crystal & case & theory & remark & Mo 3d5/2 binding energy (referenced to the Fermi level, calibrated to one measured line) [eV] & binding energy offset of the molybdenum 3d5/2 photoemission peak from the substrate's own peak [eV] & initial-state contribution to the Mo 3d5/2 core-level shift relative to the substrate peak [eV] & screening component of the substrate-referenced molybdenum 3d5/2 binding-energy shift [eV] \\
\hline
Mo(110)-(2×1)-O (θ = 1/2, 3-fold hollow sites) & surface Mo atom (bonded to O and 10 Mo, and to C of the adsorbate; 1.0 Å below the adsorbate-free surface's top heavy atom) beside intact adsorbed W(CO)6, adsorption density 0.89 nm⁻² & r2SCAN ΔSCF on r2SCAN+rVV10 geometries & its lab check passed, but had no case like this; at best metastable, as a reacted form is lower & 227.98 & 0.09 & 0.17 & -0.08 \\